DFT (r2SCAN) gives Ni₆CuGe (space group Fm3̄m) a K_0 of 208 GPa.
G₀W₀@r²SCAN predicts that WSi₂N₄ (space group R3m) (start: r²SCAN) has a lowest direct QP gap from one-shot GW starting from r2SCAN of 3.43 eV and a ΔE_g (direct minus fundamental, G0W0 from r²SCAN) of 0.40 eV.
hybrid DFT (HSE06) gives In7Cl9 (space group Pa-3) a calculated lowest direct bandgap of 2.71 eV.
DFT (r2SCAN) predicts that a (1̄21)-oriented surface of Y₈SiTe₇Br₂ (space group P1̄) (remark: on (−121), next to Si and Y) has a H₂ dissociation barrier starting from the gas-phase molecule at the r2SCAN level of 0.3 eV, an E_a(H₂* dissociation, r2SCAN) of 0.54 eV, a H₂ dissociation TS energy (r2SCAN) of 0.30 eV and a r2SCAN final-state (FS) energy of H₂ split into neighbouring adsorbates of -0.06 eV.
r²SCAN+rVV10 predicts that Mo7N13 (space group P-3m1) has a V/N of 9.5 A^3/atom.
DFT (r2SCAN) gives Ti₂W₇N₁₀ (space group I4/mmm) a K_0 of 342 GPa.
DFT (r2SCAN) predicts that Ta₃ZnN (space group Cmcm) has a calculated density of 14.60 g cm⁻³, an energy relative to the most stable decomposition products of 80 meV per atom, an E_coh of 6.65 eV per atom and a N(E_F) of 0.34 per eV per atom.
DFT (r2SCAN) gives RbY₂Au₄ (space group I4/mmm) a modulus of elasticity in shear of 22 GPa and a modulus of elasticity of 57 GPa.
hybrid DFT (HSE06) gives CaIn2As2 (space group P63/mmc) a calculated lowest direct bandgap of 0.47 eV and a calculated SOC-corrected band gap of 0.45 eV.
DFT (r2SCAN) predicts that Na2MgSi (space group P63/mmc) has a V/N of 23.4 A^3/atom.
DFT (r2SCAN) gives Ca₃TeO₆ (space group R3̄) a modulus of elasticity in shear of 51 GPa and a modulus of elasticity of 133 GPa.
r²SCAN+rVV10 gives ReBr₄ (space group C2/m) a calculated density of 6.29 g cm⁻³, an energy relative to the most stable decomposition products of 14 meV per atom and an E_coh of 3.16 eV per atom. In experiments on ReBr4 (phase not stated), the density is 5.47 g/cm³.
DFT (r2SCAN) predicts that Ba₃V₂O₈ (space group R3̄m) has a calculated density of 5.16 g cm⁻³, an energy relative to the most stable decomposition products of -141 meV per atom and an E_coh of 6.08 eV per atom. In experiments on Ba3V2O8 (R-3m), the density is 5.14 g/cm³.
DFT (r2SCAN) gives CaNi₈Zn₁₄ (space group C2/m) a calculated density of 7.48 g cm⁻³, an E_coh of 2.78 eV per atom and a N(E_F) of 0.382 per eV per atom.
HSE06+D3 gives MgSnS2 (space group Pnma) a calculated bandgap of 2.59 eV.
DFT (r2SCAN) gives Zr₆Al₄N₃ (space group Cmcm) a V/N of 15.7 A^3/atom.